We ran r2SCAN on Be at the Ti position in Ti3SiC2 (No. 194) (energetically preferred site among the inequivalent ones) and found that its q_Bader(Be) is 1.66 e, its local magnetic moment on Be is 0 μ_B, its Ω_rel is -2.0 Å3 and its shortest Be-C interatomic distance is 1.85 Å. When the Be-vacancy pair (Be_Al–V_N) in AlN (charge +2, atom: Be with 3 N at 1.69 to 1.70 Å, part of the defect) is calculated with r2SCAN, the net Bader charge on Be in the ground state is 1.68 e. We ran r2SCAN on the Be-O pair (Be_Si–O_i) in 4H-SiC (4H polytype, charge -2, on the Si site with 4 C at 1.89 to 1.90 Å, atom: Be with 1 O at 1.53 Å and 3 C at 1.86 to 1.87 Å, part of the defect) and found that its net Bader charge on Be in the ground state is 1.65 e. We ran r2SCAN on B at the Be position in bromellite (BeO) (in the q = -3 charge state) and found that its Bader effective charge of an individual Be atom at a distance of 2.4 Å from the defect center is 1.72 e, its Bader effective charge of an individual O atom at a distance of 2.4 Å from the defect center is -1.68 e, its mean Bader charge on 2 Be atoms at 2.5 Å from the defect centre is 1.70 e, its Bader effective charge of an individual Be atom at a distance of 2.6 Å from the defect center is 1.71 e, its Bader effective charge of an individual O atom at a distance of 2.7 Å from the defect center is -1.74 e and its Bader effective charge of an individual O atom at a distance of 2.8 Å from the defect center is -1.73 e. We ran r2SCAN on Be diffusion by exchange with a vacancy in NbC (No. 225) (on the C sublattice, in a pair with one C vacancy) and found that its net Bader charge of the Be atom in the transition state is 0.18 e, its local magnetic moment on Be in the transition state is 0 μ_B, its transition-state relaxation volume is 7.6 Å3, its shortest Be–C separation in the transition-state geometry is 1.93 Å and its shortest Be–Nb separation in the transition-state geometry is 2.30 Å.